Computed values

Task: estimate the HISS result for an In dangling bond (backed by two P and one O) with added OH near the interface of Al2O3 on In-terminated InP(001) (0.3 Å inside InP from interface 2, where its bottom cation-terminated (001) surface meets Al<sub>2</sub>O<sub>3</sub>) (remark: one site in one model; the defect moves or rebonds away from this site; the site was built around H, so may be tight; a lower structure may be missing; the passivant also bonds to other atoms; not checked against measurements).
Answer: binding energy relative to the gas-phase OH radical (positive when bound), Fermi energy at the VBM of InP 2.38 eV, ΔE<sub>b</sub> (positive if bound) vs. free •OH, E<sub>F</sub> = (E<sub>VBM</sub> + E<sub>CBM</sub>)/2 of InP 3.23 eV and binding energy (positive if bound) relative to a free OH radical, Fermi level at the CBM of InP 4.08 eV

Task: estimate the HISS result for a Si dangling bond (backed by two C and one N) with added OH near the interface of nitrided SiO2 on 4H-SiC(11-20) (distance 0.7 Å from interface 1 into 4H-SiC) (remark: one site in one model; the site was built around H, so may be tight; a lower structure may be missing; its depth differs with its charge; not checked against measurements).
Answer: binding energy (positive if bound) relative to a free OH radical, charge 0 before and after 5.62 eV, binding energy (positive if bound) relative to a free OH radical (Fermi level at the VBM of 4H-SiC) 3.98 eV, binding energy (positive if bound) relative to a free OH radical (Fermi level at mid-gap of 4H-SiC) 5.62 eV and binding energy (positive if bound) relative to a free OH radical (Fermi level at the CBM of 4H-SiC) 5.16 eV